Sc3CoIn (P63/mmc) was studied in mBEEF (remark: doubtful: it includes the strain energy of another functional's geometry), where its formation energy per atom equals -0.36 eV/atom.